Simulation summary

| formula | symmetry | system | theory | remark | result |
|---|---|---|---|---|---|
| Ti | Fm-3m | - | r²SCAN | - | density of states within about 0.2 eV of the Fermi level 1.570 states/eV per atom; mean Fermi velocity 3.466 10⁵ m/s; energy relative to the hcp structure 70.89 meV/atom |
| anti-rutile dititanium nitride | - | - | GFN1-xTB (tight binding) | without LO-TO splitting | highest zone-center phonon frequency 358 cm-1 |
| TaNbTi2Al12 | Pmmm | - | r²SCAN | - | formation energy -0.43 eV/atom |
| SrHgPBr | Pmm2 | -2% uniaxial strain parallel to [010] | PBE+D3(BJ) | - | lowest optical phonon at the zone centre (negative if imaginary) 43.58 cm⁻¹ |
| ordered Zr$_{0.5}$Ti$_{0.5}$Se$_{2}$ | I$\bar{4}$m2 | -1.5% uniaxial strain parallel to [100] | GFN1-xTB (tight binding) | - | density of states within about 0.2 eV of the Fermi level 0.535 states/eV per atom; energy relative to the unstrained cell 2.727 meV/atom; uniaxial stress, positive in tension -2.495 GPa |
| SnVMoSe6 | P3m1 | - | LDA | doubtful | density of states within about 0.2 eV of the Fermi level 0.392 states/eV per atom; spin polarisation near the Fermi level 29.02 % |
| ordered YGa$_{0.5}$Al$_{0.5}$O$_{3}$ | P$\bar{6}$m2 | at the lattice parameters of Sc$_{2}$GaAlO$_{6}$ | mBJ | - | mean electron effective mass 0.62 m_e |
| MgTaO$_{3}$ | Pm$\bar{3}$m | - | vdW-DF | - | density of states within about 0.2 eV of the Fermi level 0.317 states/eV per atom; shear modulus (Hill average) 39.85 GPa; Young's modulus (Hill average) 111.5 GPa; elastic constant C11 354.9 GPa; elastic constant C12 98.05 GPa; elastic constant C44 13.11 GPa |
| Na4TeO5 | P-1 | -1.2% biaxial strain in the (100) plane | PBE0@PBE | - | calculated band gap 4.42 eV |
| K$_{2}$NaGaAs$_{2}$ | Ibam | (001)-plane biaxial strain: -3%, cell clamped out of plane | PBEsol | without LO-TO splitting | highest zone-center phonon frequency 236 cm-1 |
| La$_{2}$In | P6$_{3}$/mmc | - | LDA | doubtful: it includes the strain energy of another functional's geometry | formation energy -0.37 eV/atom |
| TlIn | R$\bar{3}$m | - | LDA | - | volume 26.2 Å³/atom |
| Ce$_{2}$Ru$_{3}$Pt$_{3}$B$_{4}$ | P6/mmm | +0.75% uniaxial strain parallel to [0001] | PBEsol | doubtful | net magnetic moment 0.05 μB/atom |
| Na2PdAgF6 | Fm-3m | - | r²SCAN+SOC | doubtful: it includes the strain energy of another functional's geometry | formation energy -1.89 eV/atom |
| VTaO$_{4}$ | Cmmm | (100)-plane biaxial strain: +1%, cell clamped out of plane | LDA | - | density of states within about 0.2 eV of the Fermi level 0.617 states/eV per atom; spin polarisation near the Fermi level 94.43 %; largest spin moment on one atom 1.748 μB |
| Cd$_{3}$Zn$_{3}$S$_{5}$Se | P3m1 | +2% uniaxial strain parallel to [11$\bar{2}$0] | LDA | - | volume 22.1 Å³/atom |